Calculated properties

Formula	Symmetry	Case	Method	Remark	Result
RbAgO2	Cmcm	(100) surface, 11.6 Å film	HSE06	-	electron affinity χ 2.65 eV
ScFeCo2Sb2	Pmn21	-	r2SCAN+rVV10	-	DOS within ~0.4 eV of E$_{F}$ 0.460 states/eV per atom; electron spin polarization in an energy window around E$_{F}$ 41.97 %; maximum site-projected spin moment 3.090 μ_B
rhombohedral Ag$_{2}$GaAl$_{4}$	R$\bar{3}$m	Pb replacing Ag (PbAg), 1 in 8	r2SCAN	-	lattice parameter along the a axis 2.955 angstrom; lattice parameter c 47.12 angstrom; average of the 12 shortest interatomic distances from the doping site 2.969 angstrom; relative change in mean atomic volume 3.260 %
(100) orthorhombic BiPO$_{4}$ surface	Cmcm	3.5 Å film	PBEsol+D3(BJ)	-	ionization energy 7.26 eV
(10$\bar{1}$0) hexagonal AgF surface	P6$_{3}$/mmc	7.9 Å film	r2SCAN	-	γ$_{surf}$ 0.44 J m⁻²
(001) cubic TaSi surface	P2$_{1}$3	7.5 Å film	r2SCAN	doubtful	work function 4.05 eV
TiNi2Cu	Pmmn	(001) surface, 8.7 Å film	PBEsol	-	DOS within ~0.2 eV of E$_{F}$ 0.667 states/eV per atom
tetragonal Ni$_{5}$InP	P4/mmm	neutral In monovacancy (VIn), 28-atom cell	HSE06	-	DOS within ~0.4 eV of E$_{F}$ 0.425 states/eV per atom